Simulation summary

amorphous Al2O3 with 7.2 × 10¹⁴ F atoms/cm², tricarbonyl(trimethylenemethane)ruthenium adsorbed on a full inhibitor layer of (dimethylamino)trimethylsilane (bound by SiMe3(NMe2) → SiMe3(NMe2)*; 0.9 per nm²), A = 1.11 nm² per cell; r2SCAN+rVV10 (remark: not checked against measurements; one patch of a glass that a learned potential made; the slab has a lower form); molecular E_ads, negative for exothermic adsorption: -0.90 eV
clean Cu(111), reaction C8H20NSi* + H2O → SiMe2(nBu)(NMe2) + OH* at a full inhibitor layer of butyl(dimethylamino)dimethylsilane (bound by SiMe2(nBu)(NMe2) → SiC8H20N* + ½ H2; 1.3 per nm²), A = 1.48 nm² per cell; r2SCAN+rVV10; dTS(H–C) of the bond formed in the reaction: 1.47 Å; dTS(O–H) of the bond cleaved in the reaction: 1.16 Å; smallest of the 3 scissile carbon–copper bond distances at the transition state: 2.30 Å; longest carbon–copper distance in the transition state among the 3 such bonds broken in the reaction: 3.06 Å; dTS(N–Cu) of the bond cleaved in the reaction: 2.39 Å; lower bound on the imaginary frequency of the transition state: 1013 cm^-1
hydroxylated monoclinic HfO2(-111) surface with 2.3 terminal and 2.3 bridging OH groups per nm², reaction O-H* + HfCp(NMe2)3 → O-Hf(NMe2)3* + CpH (HfCp(NMe2)3 = (cyclopentadienyl)tris(dimethylamido)hafnium), 1.31 nm² slab cell, gas phase at 10 Pa; transition-state theory on rev-vdW-DF2//r2SCAN+rVV10 (remark: this method missed its lab check on sticking probabilities; a lower path may exist; with estimated vibrations); log10 of the net rate per site in s⁻¹ at 150 °C, ignoring competing reactions: -3.8; log10 of the net rate per site in s⁻¹ at 250 °C, ignoring competing reactions: -3.9; log10 of the net rate per site in s⁻¹ at 350 °C, ignoring competing reactions: -4.0; log10 of the net rate per site in s⁻¹ at 450 °C, ignoring competing reactions: -4.0
bare TiN(100) slab, reaction [C5H7O2]* + Mo(C6H6)2 → [C5H7O2]Mo(C6H6)* + C6H6 at a full inhibitor layer of acetylacetone (enol) (bound by Hacac → C5H7O2* + ½ H2; 3.4 per nm²), less one molecule per cell,, A = 1.78 nm² per cell; r2SCAN+rVV10 (remark: not checked against measurements; its electronic state is in doubt; the top may be a constrained point on the way into the layer); surface reaction barrier starting from the adsorbed state: 1.36 eV
bare Ru(0001), reaction [C3H4F3S]* + Ru(tmm)(CO)3 → [C3H4F3S]Ru(tmm)(CO)2* + CO (Ru(tmm)(CO)3 = tricarbonyl(trimethylenemethane)ruthenium) at a full inhibitor layer of CF3C2H4SH (bound by CF3C2H4SH → C3H4SF3* + ½ H2; 5.7 per nm²), less one molecule per cell,, 1.57 nm² cell, gas at 10 Pa; transition-state theory on r2SCAN+rVV10 (remark: not checked against measurements; other bonds change too; the reference layer relaxed to a lower form; the separated products may be too high; with estimated vibrations); Arrhenius activation energy for desorption of the gaseous product at 250 °C: 1.72 eV; log10(A_des / s⁻¹) for the gaseous product at 250 °C: 14.6; log10 of the rate coefficient for desorption of the gaseous product in s⁻¹ at 250 °C: -2.0
amorphous Si2N2O with 1.7 NH2, 3.4 OH and 3.4 NH per nm², reaction N-H* + Hf(MeCp)2Me(OMe) → N-Hf(MeCp)2Me* + MeOH (Hf(MeCp)2Me(OMe) = methoxo(methyl)bis(methylcyclopentadienyl)hafnium), 1.18 nm² cell; ωB97M-V//r2SCAN+rVV10 (remark: not checked against measurements; its edge-sharing tetrahedra may be unusually reactive; one patch of a glass that a learned potential made; the slab has a lower form); ΔE, separated reactants → adsorbed products: -0.58 eV; ΔE_rxn (separated reactants → separated products): 0.16 eV; product desorption energy: 0.74 eV
bare TaN(100), cubic phase, distorted, (ethylcyclopentadienyl)(pyrrolyl)ruthenium adsorbed, 1.54 nm² slab cell, gas phase at 10 Pa; transition-state theory on optB88-vdW//r2SCAN+rVV10 (remark: not checked against measurements; a structure isn't fully relaxed; its electronic state is in doubt; the adsorbed molecule has a nearly broken bond; the ideal slab's distortion is peculiar to this cell); log10 of the equilibrium site occupancy (fraction of sites) by the intact molecule at 250 °C, neglecting reactions: 0.0
β-Si3N4(0001) with 6.0 OH and 6.0 NH per nm², carrying the product of O-H* + Ru(cymene)(chd) → O-Ru(cymene)(chd·H)*, reaction Ru(cymene)(chd·H)* + H2 → RuH(cymene)* + chd·H2, A = 1.50 nm² per cell; optB88-vdW//r2SCAN+rVV10 (remark: not checked against measurements; a lower path may exist; the saddle may be that of another motion; the slab has a lower form); surface reaction barrier starting from the adsorbed state: 0.66 eV; transition-state energy referenced to the reactants at infinite separation: 0.53 eV
bare Mo(110), reaction [C5H7O2]* + MoF6 → F* + [C5H7O2]MoF5* at a full inhibitor layer of acetylacetone (enol) (bound by Hacac → C5H7O2* + ½ H2; 3.3 per nm²), 1.54 nm² cell; r2SCAN+rVV10 (remark: not checked against measurements; the adsorbed precursor is ionized, so this holds only at about one per cell); surface reaction barrier starting from the adsorbed state: 2.70 eV
hydroxylated hexagonal La2O3(0001), with 10.0 OH per nm², reaction [C4H9S]* + MoO2Cl2 → Cl* + [C4H9S]MoO2Cl at a full inhibitor layer of butanethiol (bound by BuSH + OH* → C4H9S* + H2O; 5.8 per nm²), 1.20 nm² cell, gas at 10 Pa; transition-state theory on HSE06-D3(BJ)//r2SCAN+rVV10 (remark: not checked against measurements; from a constrained structure, not a true saddle; in the adsorbed product the ligand only bridges to the surface; other bonds change too; the constraint may raise the top; the slab has a lower form; the surface has many forms, and lower ones may exist; with estimated vibrations); log10 of the reverse rate constant in s⁻¹ at 400 °C: 10.5
disordered RuO2 layer on Ru(0001), with 3.8 OH per nm² (a model of ruthenium's native oxide), reaction C6H6N* + H2 → aniline + H* at a full inhibitor layer of aniline (bound by aniline + OH* → C6H6N* + H2O; 3.8 per nm²), 1.57 nm² cell, gas at 10 Pa; transition-state theory on rev-vdW-DF2//r2SCAN+rVV10 (remark: r2SCAN+rVV10 missed its lab check on layers' densities and losses; its electronic state is in doubt; one patch of a glass that a learned potential made); Ea(from adsorbed state, 250 °C) in the Arrhenius rate law: 0.53 eV; log10 of the rate constant from the adsorbed state in s⁻¹ at 250 °C: 5.4; log10 of the reverse rate constant in s⁻¹ at 250 °C: -0.6; Arrhenius activation energy for desorption of the gaseous product at 250 °C: 1.66 eV; log10 of the rate coefficient for desorption of the gaseous product in s⁻¹ at 250 °C: 2.2; log10 of the reaction probability per impingement at T = 250 °C: -8.4
clean W(110), reaction Si2Cl6 → Si2Cl5* + Cl* at a full inhibitor layer of aniline (bound by aniline → C6H6N* + ½ H2; 2.7 per nm²), A = 1.48 nm² per cell; rev-vdW-DF2//r2SCAN+rVV10 (remark: not checked against measurements; the inhibitors move aside, over an unknown barrier); ΔE, separated reactants → adsorbed products: -0.79 eV
amorphous WO3 with 4.1 OH per nm² (a model of tungsten's native oxide), carrying the product of O-H* + Mo(NMe2)4 → O-Mo(NMe2)3* + HNMe2, reaction Mo(NMe2)3* + H2 → MoH(NMe2)2* + HNMe2, 1.46 nm² slab cell, gas phase at 10 Pa; transition-state theory on HSE06-D3(BJ)//r2SCAN+rVV10 (remark: not checked against measurements; one patch of a glass that a learned potential made; the precursor's own reaction is doubtful); Ea(from adsorbed state, 250 °C) in the Arrhenius rate law: 1.01 eV; log10 of the rate constant from the adsorbed state in s⁻¹ at 250 °C: 0.2; log10 of the reverse rate constant in s⁻¹ at 250 °C: 3.3; Arrhenius activation energy for desorption of the gaseous product at 250 °C: 0.88 eV; log10 of the rate coefficient for desorption of the gaseous product in s⁻¹ at 250 °C: 8.9; log10 of the reaction probability per impingement at T = 250 °C: -12.3
a-SiO2 slab with 4.1 surface OH per nm², reaction Ru(tmm)(CO)3 → Ru(tmm)(CO)2* + CO (Ru(tmm)(CO)3 = tricarbonyl(trimethylenemethane)ruthenium) at a full inhibitor layer of 1,3-diisopropylimidazol-2-ylidene (bound by IiPr + H* → C9H17N2*; 0.7 per nm²), A = 1.45 nm² per cell; ωB97M-V//r2SCAN+rVV10 (remark: not checked against measurements; one patch of a glass that a learned potential made; the slab has a lower form); ΔE, separated reactants → adsorbed products: -0.02 eV; ΔE_rxn (separated reactants → separated products): 0.27 eV
hydroxylated rutile SnO2(110) with terminal and bridging OH at 4.7 and 4.7 per nm² respectively, Mo(CO)6 adsorbed, 1.29 nm² slab cell, gas phase at 10 Pa; transition-state theory on rev-vdW-DF2//r2SCAN+rVV10 (remark: not checked against measurements; sensitive to the slab's thickness); log10 of the equilibrium site occupancy (fraction of sites) by the intact molecule at 250 °C, neglecting reactions: -10.4
H/Ge(100)-(2×1) at one H per dimer atom, reaction Ge-H* + Si2H6 → Ge-SiH2(SiH3)* + H2, A = 1.28 nm² per cell; r2SCAN+rVV10 (remark: not checked against measurements; other bonds change too); ΔE, separated reactants → adsorbed products: -0.47 eV; ΔE_rxn (separated reactants → separated products): -0.43 eV; product desorption energy: 0.04 eV